Calculated properties

Q: What does r2SCAN give for PdCoPt2 in P4/mmm?
A: The theoretical band gap is 0.0 eV.

Task: estimate the HSE12 result for Cu2In3Sb2 in C2/m.
Answer: density of states within about 0.2 eV of the Fermi level 0.316 states/eV per atom

Task: estimate the MACE-MPA-0 (machine-learned potential) result for tetragonal Ag2PdY3 in #123.
Answer: formation energy -0.5 eV/atom

Q: What does HSE06+D3 give for γ-InSe in R3m (+2% uniaxial strain along [1-100], other dimensions held)?
A: The theoretical band gap is 1.1 eV.
When unstrained InSe (γ, R3m) is measured, the band gap is 1.26 eV (single crystal, 300 K, direct).

Q: What does OFR2 give for 1T-tantalum disulfide in #164?
A: The density of states within about 0.2 eV of the Fermi level is 0.526 states/eV per atom and the mean Fermi velocity is 5.075 10⁵ m/s.

Q: What does LDA give for rhombohedral PbB2HfO6 in #148?
A: The mean electron effective mass is 0.70 m_e.

Q: What does r2SCAN give for orthorhombic ordered InAs0.5Sb0.5 in #46?
A: The density is 5.561 g/cm³, the mean distance to the nearest neighbour is 2.702 Å, the lattice constant a is 8.961 Å, the lattice constant b is 8.967 Å and the lattice constant c is 12.67 Å.

Q: What does HSE06 give for tetragonal AuNi3 in #139 (on the lattice of Ni3Cu) (remark: doubtful: the run may have ended in a false, metastable or unconverged electronic or spin state)?
A: The net magnetic moment is 0.6 μB/atom.
In the lab, unstrained Ni0.75Au0.25 (alloy, Fm-3m) shows a saturation moment per atom of 0.32 μB (quenched solid solution, from saturation magnetisation extrapolated to 0 K).